crystal & symmetry & system & functional & remark & result \\
\hline
ZnO & - & Te on the O site (Te$_{\mathrm{O}}$), μ$_{tot}$(q = +6) = 0 μB, μ$_{tot}$(q = +5) = 1 μB & hybrid DFT (HSE06) & the same atoms are lower as another defect; it has rearranged away from the named sites; one charge is never the lowest (negative U); an unsure charge correction & ΔQ in the one-dimensional configuration coordinate diagram (+6/+5) 14.80 amu^½ Å; maximum ionic displacement between the +6 and +5 charge states 1.02 angstrom \\
low quartz (SiO$_2$) & - & vacancy–H complex (Va$_{\mathrm{O}}$–H$_{\mathrm{i}}$), μ$_{tot}$(q = +3) = 0 μB, μ$_{tot}$(q = +2) = 1 μB & HISS & one charge is never the lowest (negative U); the pair isn't bound at some charges; an unsure charge correction & ΔQ in the one-dimensional configuration coordinate diagram (+3/+2) 4.70 amu^½ Å; maximum ionic displacement between the +3 and +2 charge states 0.51 angstrom \\
baddeleyite-type HfO$_2$ & - & In–Lu complex (In$_{\mathrm{Hf}}$–Lu$_{\mathrm{Hf}}$), spin magnetic moments of 1 and 0 μB in charge states -1 and -2, respectively, metastable in charge state -2 & DFT (r2SCAN) & one charge is never the lowest (negative U); the pair isn't bound at some charges & ΔQ in the one-dimensional configuration coordinate diagram (-1/-2) 2.12 amu^½ Å; maximum ionic displacement between the -1 and -2 charge states 0.11 angstrom \\
beta-Ga$_2$O$_3$ & C2/m & S–H complex (S$_{\mathrm{O}}$–H$_{\mathrm{i}}$), 3-fold Ga-coordinated O site, mean distance 1.91 Å, total magnetic moment 1 μB for q = +2 and 0 μB for q = +1 & DD-r2SCAN & one charge is never the lowest (negative U); the pair isn't bound at some charges & ΔQ in the one-dimensional configuration coordinate diagram (+2/+1) 2.94 amu^½ Å; maximum ionic displacement between the +2 and +1 charge states 0.24 angstrom \\